gaseous V(NtBu)Br3⁻, doublet, anion of: tribromo(tert-butylimido)vanadium / ωB97X-D3(BJ) / V-N internuclear distance 1.607 angstrom / r(V-Br) (center to ligand) 2.425 angstrom / smallest angle subtended at vanadium by two bonded bromine atoms 102 ° / maximum bond angle θ(Br-V-Br) 117 ° / min ∠Br-V-N 102 ° / maximum Br–V–N valence angle 115 °